Calculated properties

Ba7SrTi8O24 (space group I4mm)
functional: r2SCAN+SOC
valence spin splitting: 0.00 meV
conduction spin splitting: 0.00 meV

monoclinic Cs4Pu3Si4O17 (space group C2/m)
functional: r2SCAN shifted to the HSE06 gap
refractive index at 589 nm (at 4° from c): 1.17
refractive index at 589 nm (at 8° from b): 1.80
refractive index at 589 nm (nearly perpendicular to the bc plane): 1.87

SnAs2Se4 (space group Cmcm)
functional: hybrid DFT (HSE06)
calculated least direct gap: 0.52 eV
calculated band gap with spin-orbit coupling: 0.23 eV
calculated least direct gap with spin-orbit coupling: 0.48 eV

LaPt2P2 (space group I4/mmm)
functional: DFT (r2SCAN)
interband ε2 (0.5 eV): 29
interband ε2 (0.75 eV): 24
interband ε2 (1 eV): 21
interband ε2 (1.25 eV): 23
interband ε2 (1.5 eV): 19
interband ε2 (2 eV): 17